DFT results

Q: What does DFT (r2SCAN) give for Pt₄CoNi (space group No. 129) (under +4.5% shear between [110] and [001])?
A: The net spin moment is 0.73 μB per atom.

Q: What does DFT (PBEsol) give for nickel germanate (space group No. 227) (-3% uniaxial deformation along [110])?
A: The net spin moment is 0.57 μB per atom.

Task: estimate the DFT (PBEsol) result for Mn3Si (space group Fm-3m) (+1% uniaxial strain along [111], other dimensions held) (remark: doubtful).
Answer: net spin moment 0.26 μB per atom

Task: estimate the SCAN+rVV10 result for Fe₂Te (space group No. 12).
Answer: net spin moment 1.76 μB per atom